Computed values

PBEsol predicts that AgVGe (P4/nmm, #129) has a formation enthalpy of 0.06 eV per atom. HSE06+D3(BJ) predicts that NbWSe3Te (P3m1, #156) has a formation enthalpy of -0.64 eV per atom. PBEsol predicts that Ca4MgS5 (Immm, #71) has a formation enthalpy of -2.06 eV per atom. HSE06 gives CaMgAu2 (P4/mmm) a formation enthalpy of -0.64 eV per atom.